{"compound": "clean surface of Al2O3 in the amorphous phase", "system": "surface Al atom (bonded to 3 O, and to O of the adsorbate; 0.2 Å below the adsorbate-free surface's top heavy atom) beside intact adsorbed EtOH, surface concentration Γ = 0.90 nm⁻²", "method": "r2SCAN+rVV10", "remark": "one small patch, and a learned potential made the glass; at best metastable, as a reacted form is lower", "shortest Al–O bond length [Å]": 1.70, "longest Al–O bond [Å]": 1.80, "length of the Al-O bond to the adsorbed species [Å]": 1.91}